| Formula | System | Functional | Remark | Log10 of the uptake rate on Mo(110) over that on Si3N4 (250 °C) | Log10 of the uptake rate on Mo(110) over that on Si3N4 (400 °C) |
|---|---|---|---|---|---|
| Mo(110) (bare) against a-Si₃N₄ terminated by NH₂ at 4.3 per nm² and NH at 4.3 per nm² | initial uptake of MoCl5 after the inhibitor 1-hexyne (100 Pa; a layer with a one-molecule gap in each cell wherever it stays), 10 Pa precursor partial pressure | transition-state theory on rev-vdW-DF2//r2SCAN+rVV10 (no better than guessing on published processes) | this method missed its lab check on sticking probabilities; first steps on ideal surfaces, not a film's selectivity; one patch of a glass that a learned potential made; the slab has a lower form; this approach missed its lab check on selectivity; uptake on Mo(110) is rough; uptake on Si3N4 may be too high | -4.1 | -4.4 |